r²SCAN+rVV10 predicts that a surface O atom (bonded to Ta, and to Zr of the adsorbate; 1.0 Å below the adsorbate-free surface's top heavy atom) beside the adsorbed product of the step O-Zr(C5H5)(NMe2)2* + H2O → O-Zr(C5H5)(NMe2)(OH)* + HNMe2 (earlier: ZrCp(NMe2)3 binds at O-H and loses NMe2 as HNMe2) on Ta₂O₅ (amorphous, 4.7 surface OH per nm²) (0.79 nm⁻² coverage) (remark: one small patch, and a learned potential made the glass; the surface is metastable, as it has a lower form; the product may have lower forms) has a r(O-Ta) of 1.89 Å and a r(O_surf–Zr_ads) of 1.97 Å.